Simulation summary

With PBEsol on r2SCAN+rVV10 geometries, we obtain for wurtzite ZnO with In replacing Zn at the 180° domain wall on (21-30) (IDB* structure, kink-kink separation 2.5 cells, kink-mediated wall motion using the existing kinks, defect charge state q = +1, areal density 1/(89 Å²) on the wall) (remark: not checked against measurements) an energy barrier for moving the defect-free domain wall over the same wall area of 0.482 eV. Calculations on Ti 3-mer on Si(111) with a complete CH3 termination of one CH3 on every top Si atom with r2SCAN+rVV10 (remark: this method missed its lab check; reactions weren't searched for, so a lower one may exist) yield an energy of the surface-bond-breaking configuration relative to the lowest-energy intact configuration of -5.40 eV. With r2SCAN, we obtain for diffusion of the pair of substitutional Zr and a vacancy on Ru sites along the Σ3 (111)[1-10] symmetric tilt grain boundary in CsCl-type RuAl (remark: not checked against measurements; the defect's lowest form includes an antisite, and might come apart) a segregation energy relative to the same defect in bulk RuAl (negative = favourable) of -1.39 eV. With PBEsol ΔSCF on r2SCAN+rVV10 geometries, we obtain for a C atom (bonded to 3 H and C; one of 2 alike) of intact adsorbed acetylacetone (enol) on bare GaAs(110) surface (surface coverage 0.74 nm⁻²) (remark: not checked against measurements) a C 1s binding energy shift referenced to gas-phase 2,4-pentanedione (C bonded to 3 H and C), mean over 2 such atoms of -0.69 eV. With HSE06 on r2SCAN+rVV10 geometries, we obtain for a freestanding (001)-oriented nonpolar Pbcn ZrO2 thin film with a thickness of 6 cation layers (indices for (a, b, c) = (5.0, 5.6, 5.2) Å, 1 H2O(ads) per 28 Å² on each side) (remark: not checked against measurements; the Pbcn crystal isn't quite a minimum; it may have no barrier to the lower form; sensitive to the arrangement of H; only metastable; the k-mesh can miss a band edge) an electron affinity referenced to the mean vacuum level of the two surfaces of 1.56 eV. With rev-vdW-DF2, we obtain for the band of the O-H stretch of weakly hydrogen-bonded OH bonded to Si (the lower in wavenumber of 2 such; 2 modes per cell) at the reacting site after the step Zn-O-H* + HfCl4 → Zn-O-HfCl3* + HCl (earlier: ZnMe2 binds at O-H and loses Me as CH4, then H2O replaces the grafted group's Me with OH, releasing CH4) on hydroxylated (101) face of α-cristobalite SiO2 with 4.9 OH nm⁻² present as single silanols (simulation cell of 1.6 nm²) (remark: not checked against measurements; the product may have lower forms) a surface-normal component of the infrared intensity per cell of 150 km/mol. Calculations on the gas-phase reaction Ru(cyclo[CHCHCHCHN])(EtCp) + Si(NH2)4 → Ru(cyclo[CHCHCHCHN])(NH2) + Si(NH2)3(cyclo[C(CH2CH3)CHCHCHCH]) (second reactant: a molecular model of an amino group; surface modeled: silicon nitride) with PBE0-D3(BJ)//ωB97X-D3(BJ) (remark: not checked against measurements) yield a molar reaction enthalpy Δ_rH at T = 298 K of 352.9 kJ/mol. Calculations on adsorbed CpHf(NMe2)3 on an adsorbate-free Ni(111) surface (undissociated, 1.20 molecules/nm²) with r2SCAN+rVV10 (remark: partly dissociated, with a bond stretched by over 18%) yield a q_ads (Bader, net) of -0.08 e, a work function shift upon adsorption of -1.66 eV and a magnitude of the net Hirshfeld spin moment on the adsorbate of 0.16 μB. Calculations on B3-type ZnO:Ga with cation-site occupancies of 4.17% Ga and 2.08% compensating vacancies (cell and ions relaxed to zero stress, single Zn45Ga2O48 SQS cell) with r2SCAN (remark: not checked against measurements) yield an energy referenced to the wurtzite polymorph of 19.2 meV per formula unit. With rev-vdW-DF2, we obtain for HBr on clean ZrN(100) (coverage 0.73 per nm², reacted: split into Br (on Zr) and H (on Zr), 1 Br-H bond opened) (remark: the program warned about an electronic state) a shortest adsorbate–surface Br–Zr distance of 2.65 Å. Calculations on the reaction Ru(CH2CHCHCH2)(PhEt)* → Ru(cyclo[C(CH2CH2)CHCHCHCHCH])(CH2CHCHCH2)* + H* on Ru(10-15) precovered with 11.8 H per nm² (1.69 nm² cell, PhEt: ethylbenzene) with harmonic transition-state theory on RPBE//rev-vdW-DF2 (remark: an adsorbate's ring lies on the surface, and has nearly left its metal; may be too fast, as any rise to the separated fragments isn't counted) yield a 200 °C forward rate constant, log10(k/s⁻¹) of -2.8, a 300 °C forward rate constant, log10(k/s⁻¹) of -0.2 and a 400 °C forward rate constant, log10(k/s⁻¹) of 1.6. With HSE06 on r2SCAN geometries, we obtain for an O atom (bonded to 4 In; to 3 In without the defect; 3.33 Å from the defect) at an O vacancy (charge +2; the missing O was bonded to 3 In; nearest metals In at 2.2 Å, In at 2.3 Å, In at 2.4 Å, In at 3.1 Å and In at 3.2 Å) in In2O3 in the amorphous phase (remark: such values missed their lab check; a learned potential made the glass) a ¹⁷O C_Q of 2.54 MHz. With ωB97X-D3(BJ), we obtain for gaseous Hf(NHtBu)(OMe)3⁺ (doublet, cation of: (tert-butylamido)trimethoxohafnium) an E_ZPE of 7.165 eV. With LAK on r2SCAN geometries, we obtain for an O atom (bonded to 2 In and 1 Zn; 2.92 Å from the defect) at an O vacancy holding one H (charge -1; as H on metal; the missing O was bonded to 3 In and 1 Zn; nearest metals Zn at 1.8 Å, In at 1.9 Å, Zn at 2.0 Å, In at 2.8 Å and In at 3.7 Å) in non-crystalline In-Zn oxide of metal composition In:Zn = 1:3 (remark: such values missed their lab check; a learned potential made the glass; it may ionize in a larger cell; metals trap two of the electrons, and in HSE06 such forms are almost never as stable as charge +1; includes a lasting rearrangement of the glass) a ¹⁷O C_Q of 3.98 MHz. With r2SCAN, we obtain for an O atom (bonded to 3 Ga; 2.76 Å from the defect) at an O vacancy (charge +2; the missing O was bonded to 3 Ga; nearest metals Ga at 2.2 Å, Ga at 2.5 Å, Ga at 2.5 Å, Ga at 3.0 Å and Ga at 3.6 Å) in amorphous Ga2O3 (remark: such values missed their lab check; a learned potential made the glass; the sign means little, as η is near 1) a ¹⁷O C_Q of -5.60 MHz and an asymmetry η_Q of the quadrupole coupling tensor of 0.99. Calculations on the reaction O(surface) + 1/2 S2(g) → S(surface) + 1/2 O2(g) on initially bare α-Al2O3(0001), after replacing 10.2 O per nm² by S (1.37 nm² cell) with HSE06//r2SCAN+rVV10 (remark: not checked against measurements; a rebuilt layer, which a real surface needn't reach) yield an average reaction energy from zero to this coverage of 2.38 eV. With LAK on r2SCAN geometries, we obtain for an In atom (bonded to 7 O at 2.17 to 2.52 Å) in amorphous InGaZnO4 (cooled at 3 K/ps) (defect-free, quenched sample 6) (remark: such values missed their lab check, which had only other elements; a learned potential made the glass) an indium-115 quadrupolar coupling C_Q of -189 MHz. With r2SCAN, we obtain for the Vac_{Zn}-Cu_{Zn} complex in wurtzite OZn (total spin moment of 2 μB in the -1 charge state and 1 μB in the -2 charge state, with a metastable structure in the -1 charge state) (remark: such barriers missed their lab check, and real ones can be far lower) a height of the crossing point above the initial-state minimum in the configuration coordinate diagram, electron capture at q = -1 of 0.00 eV, a non-radiative electron-capture barrier by Marcus theory, starting from charge state -1 of 0.00 eV and a hole capture barrier from Marcus theory (initial charge state -2) of 0.12 eV. Calculations on the reaction N-Zr(NEtMe)3* + N2H4 → N-Zr(NEtMe)2(NHNH2)* + HNEtMe (co-reactant's ligand exchange; following N-H* + Zr(NEtMe)4 → N-Zr(NEtMe)3* + HNEtMe; the grafted Zr is bonded to one NH and one NH2 of the surface) on (0001) face of β-Si3N4 bearing 6.0 NH2 and 6.0 NH per 100 Å² (simulation cell of area 1.50 nm²) with r2SCAN+rVV10 (remark: not checked against measurements; includes a rearrangement of the surface) yield a binding energy of the reactant to the surface (negative if bound) of -0.86 eV. With HSE06, we obtain for vanadium (V, which isn't a vacancy) on Ti's site in anatase TiO2 (I41/amd) (net spin 0 μB at charge +1 and 1 μB at charge 0) a mass-weighted displacement ΔQ between charge states +1 and 0 of 2.07 amu^½ Å and a maximum displacement of any atom between the q = +1 and q = 0 geometries of 0.16 Å. With LAK on r2SCAN geometries, we obtain for an O atom (bonded to 1 In and 2 Ga; 2.90 Å from the defect) at an O vacancy (charge +2; the missing O was bonded to 1 In and 3 Ga; nearest metals In at 2.0 Å, Ga at 2.3 Å, Ga at 2.3 Å, Ga at 2.6 Å and Ga at 3.4 Å) in amorphous In-Ga-Zn oxide (In:Ga:Zn = 1:2:1) (remark: such values missed their lab check; a learned potential made the glass; includes a lasting rearrangement of the glass) a ¹⁷O C_Q of 4.69 MHz. Calculations on interstitial Ag in tetragonal BaTiO3 (P4mm) with G0W0 from r2SCAN + r2SCAN relaxation energies (remark: the perfect host is probably unstable at 0 K; a lower state may be missing; less sure for a partly filled d or f shell; the host's gap is unsure; not converged with the cell's size; not checked against measurements) yield a transition level ε(2+/3+) measured from the VBM of 1.14 eV and a transition level ε(1+/2+) measured from the VBM of 1.68 eV. Calculations on the band of the C-H stretch of CH3 bonded to N (the higher in wavenumber of 2 such; 2 modes per cell) at the reacting site after the step SiMe3(NMe2) → SiMe3* + NMe2* on pristine Mo(110) (simulation cell of 1.1 nm²) with r2SCAN+rVV10 (remark: such values missed their lab check in r2SCAN+rVV10; the product may have lower forms) yield an intensity-weighted average harmonic wavenumber of 2967 cm⁻¹, an anharmonic frequency (Morse estimate) of 2822 cm⁻¹ and an ω_harm (D in place of H) of 2183 cm⁻¹. With r2SCAN+rVV10, we obtain for one V atom on a free-standing octahedral (1T) SnS2 monolayer missing one S atom from the upper face and a nearest S atom from the lower face (in its most strongly bound position) (remark: a lower state that displaces an atom of the sheet isn't counted) an atom–sheet distance, measured from the sheet's mid-plane of 1.20 Å, a net Bader charge of V of 1.17 e and a shortest V–Sn interatomic distance of 2.60 Å. Calculations on the recoil ejection of HfF from the surface of rearranged form of bare monoclinic HfO2(001), then modified (O replaced by 2 F: 0.9 per nm²) (kick along the outward normal to the group HfF as a whole with ligands that it shared with its neighbours, which has 6 Hf-O and 1 F-Hf bonds to the surface and whose Hf lies 1.42 Å below the highest atom, 1.06 nm² cell at 0 K) with r2SCAN molecular dynamics (remark: not checked against measurements; it passes close to another atom; the threshold for a recoil of one of its atoms alone could be quite different) yield a minimum recoil energy for the Hf to leave as HfFO2 of 23.5 eV. Calculations on the Co_{Ni} defect in Ni2Si (No. 62) (most stable of the symmetry-inequivalent sites, chemical-potential limits from the pure elements or the onset of spontaneous vacancies, other compounds neglected) with optB86b-vdW on r2SCAN geometries (remark: not checked against measurements) yield a solution energy of Co under Ni-rich conditions, relative to bulk Co of 0.03 eV and a solution energy of Co under Si-rich conditions, relative to bulk Co of -0.78 eV. Calculations on the H_{i}-Vac_{Si} complex in zinc-blende GeSi (No. 216) (ordered compound, not a random alloy, M_tot(q = 0) = 1 μB, M_tot(q = -1) = 2 μB) with HISS (remark: the spin is unsure; such values missed their lab check) yield an emission bandwidth at 0 K for electron capture by a center of charge 0 of 0.10 eV. With rev-vdW-DF2, we obtain for the reaction Ru(hfac)2(CO)2(g) → Ru(s) + 13/2 C(s) + 5/2 CF4(g) + 3 CO2(g) + 2 HF(g) (hfac: hexafluoroacetylacetonate) (remark: this method missed its lab check, putting depositions too far uphill) a ZPE-uncorrected reaction energy (electronic energies only) of -4.46 eV, a free energy change of the reaction at 200 °C, 1 bar of each gas of -9.10 eV, a free energy change of the reaction at 300 °C, 1 bar of each gas of -9.99 eV and a free energy change of the reaction at 400 °C, 1 bar of each gas of -10.87 eV. Calculations on C adatom on the Ir(111) surface with an initial O areal density of 9.7 nm⁻² (A = 1.03 nm²) with rev-vdW-DF2 (remark: this method missed its lab check on clean surfaces; the layer rearranges into a higher form than its reference, and a lower one may exist; the search may have missed a lower arrangement of the layer) yield a formation energy (reference species: CH4(g), H2(g)) of 3.07 eV and an adsorption energy penalty vs. the clean surface (positive = weaker binding) of 1.69 eV. Calculations on the Rh_{Si} defect in 4H-CSi (4H polytype, charge -2, spin 3/2, on the hexagonal site of Si, about C3v symmetry, nucleus: Rh with 4 C at 2.07 to 2.09 Å, part of the defect and with the most spin) with PBEsol on HSE06 geometries (remark: transition-metal guests' couplings missed their lab check; the orbital term is left out, and may be large) yield a ¹⁰³Rh isotropic hyperfine coupling constant A_iso of 8.29 MHz and an anisotropic ¹⁰³Rh hyperfine constant b (A∥ = a + 2b) of 0.29 MHz. With PBE0-D3(BJ)/SMD//B3LYP-D4 with no outer waters, we obtain for the aqueous half-reaction [VO3F]²⁻ + H2O + H⁺ + e⁻ ⇌ [VOF(OH)3]²⁻ (remark: the same calculation in ωB97M-V/SMD missed its lab check; the method's mean absolute error on like measurements is 0.38 V) an E° vs SHE of 0.29 V. With LAK on r2SCAN geometries, we obtain for a Ga atom (bonded to 4 O; 3.09 Å from the defect) at an O vacancy (charge +2; the missing O was bonded to 1 Ga and 3 Zn; nearest metals Zn at 2.0 Å, Zn at 2.4 Å, Zn at 2.6 Å, Ga at 2.6 Å and Zn at 3.0 Å) in non-crystalline Ga-Zn oxide of metal composition Ga:Zn = 1:5 (remark: such values missed their lab check; a learned potential made the glass) a quadrupole interaction constant C_Q of the ⁷¹Ga nucleus of -8.6 MHz.